DFT results

According to PBEsol, Fe3Co4In [Pmmm] has a magnetic moment per atom of 1.79 Bohr magnetons per atom.

According to PBE, the (001) surface of bcc Fe [Im-3m] (8.5 Å film) has a magnetic moment per atom of 2.66 Bohr magnetons per atom.

According to PBE, the (110) surface plane of NiCoFe [I4mm, No. 107] (8.7 Å film) has a magnetic moment per atom of 1.70 Bohr magnetons per atom.

According to PBEsol, Co2FeWP2 [Pmn21, No. 31] has a magnetic moment per atom of 0.38 Bohr magnetons per atom.

At the PBE0 level, the (100) surface plane of CoMgO2 [Pmn21, No. 31] (6.6 Å film) (remark: not the ground state) shows a magnetic moment per atom of 0.75 Bohr magnetons per atom.

According to WC, the (010) surface plane of MnMo [Cmmm, No. 65] (4.2 Å film) has a magnetic moment per atom of 0.59 Bohr magnetons per atom.

At the LDA level, a two-dimensional crystal of CrPSe4 [C2/m, No. 12] (2 layers) shows a magnetic moment per atom of 0.49 Bohr magnetons per atom.

At the PBEsol level, the (11-20) surface plane of NiMnTe2 [R-3m, No. 166] (7.6 Å film) shows a magnetic moment per atom of 0.86 Bohr magnetons per atom.

According to r²SCAN, RuMnO3 [R3c, No. 161] (remark: doubtful) has a magnetic moment per atom of 0.60 Bohr magnetons per atom.

According to LDA, a two-dimensional crystal of VAsBr [P3m1, No. 156] (2 layers) has a magnetic moment per atom of 0.03 Bohr magnetons per atom.

At the r²SCAN level, a two-dimensional crystal of ordered HfVS1.5Se2.5 shows a magnetic moment per atom of 0.19 Bohr magnetons per atom.

At the LDA level, the (001) surface plane of tricobalt tetraselenide [C2/m, No. 12] (10.6 Å film) shows a magnetic moment per atom of 0.00 Bohr magnetons per atom.